With rev-vdW-DF2, we obtain for CCHCHCHCCHCH2CO adsorbed on the Rh(211) surface a shortest C-Rh distance (adsorbate C, surface Rh) of 1.97 angstrom, a shortest O-Rh distance (adsorbate O, surface Rh) of 2.15 angstrom, a maximum C–C bond distance in the adsorbate of 1.53 angstrom and a C–O bond length in the adsorbate of 1.28 angstrom.